First-principles data

* diamond cubic Si, H interstitial next to the C interstitial, charge 0, spin 1/2, about C1 symmetry, nucleus: Si with 1 C at 1.91 Å and 3 Si at 2.32 to 2.44 Å, 2.77 Å from the atom with the most spin: PBEsol on HSE06 geometries (remark: the isotropic part lacks core polarization) A_iso(²⁹Si) -41.5 MHz, ²⁹Si dipolar hyperfine coupling T (A∥ = a_iso + 2T) -0.66 MHz